Simulation summary

1. PtAl (P213, cubic), disorder due to antisite defects, long-range order parameter 0.75, where 1 is ordered and 0 random, atoms at rest, averaged over directions: PBEsol + Kubo-Greenwood (remark: not checked against measurements; the host has few or slow carriers, so it may be off severalfold; spin-orbit coupling, which is left out, would probably raise it) electrical resistivity in the T → 0 limit 147 uOhm cm
2. one Br atom filling a single Si vacancy in the top atomic layer of the Si-terminated (011) facet of PtSi, axes b < a < c, Br relaxes off the site: rev-vdW-DF2 (remark: metastable, as the impurity lies lower away from the site) z(Br) − z(top atoms of clean surface) 1.22 Å, deviation of the bromine atom from the regular lattice position 2.14 Å, distance between Br and the closest Pt atom 2.59 Å, Br Bader charge -0.32 e, maximum relaxation distance of any host atom 0.29 Å